With r2SCAN+rVV10 on r2SCAN geometries, we obtain for (100) cleavage of iridium (Ir) in Fm-3m (cleaved between atomic layers spaced 1.92 Å apart) (remark: not checked against measurements) a relaxed cleavage energy (sum over both faces, 1×1 cell) of 7.21 J/m2, an unrelaxed cleavage energy (total for both faces) of 7.52 J/m2 and a critical stress σc for rigid cleavage, estimated at the r²SCAN peak-stress opening of 51.0 GPa.

Calculations on (001) cleavage of titanium disilicide (TiSi2) in Fddd (C54-type structure, setting with b < a < c, cleavage between layers 2.13 Å apart, mixed Ti/Si termination on both faces) with PBEsol on rescaled r2SCAN geometries (remark: not checked against measurements) yield a relaxed cleavage energy (sum over both faces, 1×1 cell) of 4.28 J/m2, an unrelaxed cleavage energy (total for both faces) of 4.29 J/m2 and a critical stress σc for rigid cleavage, estimated at the r²SCAN peak-stress opening of 36.6 GPa.

With DFT-PBEsol, we obtain for cleavage through a sheet of Ni on Co sites in the (0001) plane of Co in P63/mmc (4.78 Ni per nm² or 1 per 4 primitive cells of the plane, neutral cell, cut between atomic planes 1.98 Å apart) (remark: not checked against measurements) an energy per unit cross-sectional area to cleave into two relaxed surfaces of 5.01 J/m2.

With RPBE on rescaled PBEsol geometries, we obtain for decohesion at a (110) layer of palladium atoms substituting for iron in iron (Fe) in Im-3m (palladium sheet concentration 4.55/nm², equivalent to 1 in every 4 primitive planar cells, neutral supercell, split at an interlayer distance of 1.97 Å) (remark: not checked against measurements) an energy per unit cross-sectional area to cleave into two relaxed surfaces of 3.86 J/m2.

Calculations on decohesion at a (111) layer of lithium atoms substituting for aluminum in aluminum (Al) in Fm-3m (lithium sheet concentration 3.63/nm², equivalent to 1 in every 4 primitive planar cells, neutral supercell, split at an interlayer distance of 2.30 Å) with r2SCAN+rVV10 on r2SCAN geometries (remark: not checked against measurements) yield an energy per unit cross-sectional area to cleave into two relaxed surfaces of 2.04 J/m2.

Calculations on (310) cleavage of molybdenum (Mo) in Im-3m (cleaved between atomic layers spaced 1.00 Å apart) with PBEsol on rescaled r2SCAN geometries (remark: not checked against measurements; may be of another magnetic state) yield a relaxed cleavage energy (sum over both faces, 1×1 cell) of 6.96 J/m2, an unrelaxed cleavage energy (total for both faces) of 7.60 J/m2 and a critical stress σc for rigid cleavage, estimated at the r²SCAN peak-stress opening of 41.2 GPa.

With DFT-r2SCAN, we obtain for (110) cleavage of carbon (C) in Fd-3m (stepped cut, 2.52 × 7.12 Å cell) (remark: not checked against measurements) a relaxed cleavage energy (sum over both faces, most stable structure found in r2SCAN) of 9.75 J/m2.

With DFT-r2SCAN, we obtain for (0001) cleavage of bismuth (Bi) in R-3m (structure type A7, atomic plane spacing at the cut: 2.53 Å) (remark: not checked against measurements) a relaxed cleavage energy (sum over both faces, 1×1 cell) of 0.332 J/m2, an unrelaxed cleavage energy (total for both faces) of 0.333 J/m2, a peak tensile stress in unrelaxed cleavage of 1.81 GPa, a crack opening at the maximum of the traction–separation curve of 0.69 Å and a rigid separation energy per cut bond of 0.12 eV.

Calculations on decohesion at a (111) layer of osmium atoms substituting for copper in copper (Cu) in Fm-3m (osmium sheet concentration 4.52/nm², equivalent to 1 in every 4 primitive planar cells, neutral supercell, split at an interlayer distance of 2.06 Å) with RPBE on rescaled r2SCAN geometries (remark: not checked against measurements; may be of another magnetic state) yield an energy per unit cross-sectional area to cleave into two relaxed surfaces of 2.61 J/m2.

Calculations on (111) cleavage of titanium carbide (TiC) in Fm-3m (stepped cut, 6.12 Å × 6.12 Å cell with a cell angle of 60°) with DFT-r2SCAN (remark: not checked against measurements; r2SCAN probably overstates the clean faces' magnetism) yield a relaxed cleavage energy (sum over both faces, most stable structure found in r2SCAN) of 6.25 J/m2.

Calculations on (110) cleavage of scandium trialuminide (Al3Sc) in Pm-3m (L12 structure, cut between atomic planes 1.44 Å apart, with Al and Sc outermost on one side and Al on the other) with RPBE on rescaled r2SCAN geometries (remark: not checked against measurements) yield a relaxed cleavage energy (sum over both faces, 1×1 cell) of 2.65 J/m2, an unrelaxed cleavage energy (total for both faces) of 2.77 J/m2 and a critical stress σc for rigid cleavage, estimated at the r²SCAN peak-stress opening of 16.8 GPa.

With HSE06 on r2SCAN geometries, we obtain for (210) cleavage of silicon (Si) in Fd-3m (stepped cut, 6.66 Å × 10.18 Å cell with a cell angle of 103°) (remark: not checked against measurements) a relaxed cleavage energy (sum over both faces, most stable structure found in r2SCAN) of 3.27 J/m2.